Measurements on SrSe (Fm-3m) find an electronic permittivity of 4.9 (rock-salt) and a refractive index of 2.22 (at 589 nm). According to r2SCAN, rock-salt SrSe (Fm-3m) has an average ε$_{∞}$ of 4.690, a long-wavelength index of refraction (isotropic average) of 2.166 and a birefringence Δn (n$_{e}$ − n$_{o}$) of 0.000.